Calculated properties

monoclinic TiTa3Nb2C3 in Cm ((001) plane strained biaxially by +1%) was studied in PET-OMat-S (machine-learned potential), where its energy relative to the unstrained cell equals 3.988 meV/atom and its mean in-plane stress, positive in tension equals 4.507 GPa.

Within Stillinger-Weber (force field), Cd5HgSe6 in Cm (-1.2% uniaxial strain along [100]) is found to have an energy relative to the unstrained cell of 0.947 meV/atom and a uniaxial stress, positive in tension of -0.909 GPa.

Within DFT (LDA), cubic In4SbP3 in P-43m ((001) plane strained biaxially by +1.6%) is found to have an energy relative to the unstrained cell of 3.224 meV/atom and a mean in-plane stress, positive in tension of 1.232 GPa.

rhombohedral GaBAs2 in R3m (biaxially strained by +3% in the (0001) plane, cell otherwise fixed) was studied in PET-OMAD-S (machine-learned potential), where its energy relative to the unstrained cell equals 18.86 meV/atom and its mean in-plane stress, positive in tension equals 5.319 GPa.

monoclinic CdZn3S3Se in Cm ((001) plane strained biaxially by +0.8%) was studied in Stillinger-Weber (force field), where its energy relative to the unstrained cell equals 1.114 meV/atom and its mean in-plane stress, positive in tension equals 0.976 GPa.

orthorhombic PdNiSi2 in Pmc21 (ε_[100] = -1.6%, uniaxial) was studied in PET-MAD-S 1.6 (machine-learned potential), where its energy relative to the unstrained cell equals 0.850 meV/atom and its uniaxial stress, positive in tension equals -1.257 GPa.

orthorhombic LaZn2Pt3 in Cmmm (ε_[010] = +0.8%, uniaxial) was studied in PET-OMat-S (machine-learned potential), where its energy relative to the unstrained cell equals 0.307 meV/atom and its uniaxial stress, positive in tension equals 0.682 GPa.

Within DFT-PBE, alpha-quartz silicon(IV) oxide (biaxially strained by +3% in the (0001) plane, cell otherwise fixed) is found to have an energy relative to the unstrained cell of 4.861 meV/atom.

InScN2 in P3m1 (+1% uniaxial strain along [1-100]) was studied in rev-vdW-DF2, where its energy relative to the unstrained cell equals 0.645 meV/atom and its uniaxial stress, positive in tension equals 1.355 GPa.

hexagonal Tl3Mg in P63/mmc (ε_[11-20] = +3%, uniaxial) was studied in PET-OMAD-S (machine-learned potential), where its energy relative to the unstrained cell equals 1.090 meV/atom and its uniaxial stress, positive in tension equals 0.314 GPa.

Within PET-OMat-S (machine-learned potential), trigonal NbZr2O6 in P-3m1 ((11-20) plane strained biaxially by +0.5%) is found to have an energy relative to the unstrained cell of 0.630 meV/atom and a mean in-plane stress, positive in tension of 1.855 GPa.

Cu5NiSn2 in Pmm2 (+2.4% uniaxial strain along [001]) was studied in PET-OMat-S (machine-learned potential), where its energy relative to the unstrained cell equals 1.487 meV/atom and its uniaxial stress, positive in tension equals 1.377 GPa.